{"compound": "C10F8N2", "space_group": "P21/c, No. 14", "method": "rVV10", "computed band gap [eV]": 3.0}
{"compound": "Ga6N3PAs2", "space_group": "P3m1, No. 156", "method": "PET-OMAD-S (machine-learned potential)", "elastic constant C44 [GPa]": 42.43, "Poisson's ratio (Hill average)": 0.309, "Vickers hardness (empirical estimate) [GPa]": 6.491, "longitudinal speed of sound in a polycrystal [km/s]": 5.332, "transverse speed of sound in a polycrystal [km/s]": 2.801, "elastic Debye temperature [K]": 368.6}
{"compound": "B1 cadmium(II) sulfide", "system": "-4.5% biaxial strain parallel to (110), zero out-of-plane strain", "lab value": "unstrained CdS (hexagonal, P63mc): band gap 2.42 eV", "method": "DFT-PBEsol", "computed band gap [eV]": 0.0}
{"compound": "BaPAs", "space_group": "P21/m, No. 11", "method": "AM05", "remark": "doubtful: it includes the strain energy of another functional's geometry", "energy of formation [eV/atom]": -0.8}